DFT results

[PET-OMat-S (machine-learned potential)] double perovskite Sr2AlNbO6, +0.75% isotropic strain within the (111) plane: volume per atom = 12 A^3/atom